Compound; Case; Method; Remark; ¹¹⁵In quadrupolar coupling constant C_Q [MHz]
a-InGaZnO4 (cooling rate 270 K/ps); "In atom (bonded to 6 O; 3.24 Å from the defect) at an O vacancy (charge +2; the missing O was bonded to 3 In; nearest metals In at 2.3 Å, In at 2.5 Å, In at 2.7 Å, In at 3.2 Å and Ga at 3.5 Å)"; LAK on r²SCAN geometries; "such values missed their lab check, which had only other elements; a learned potential made the glass"; 171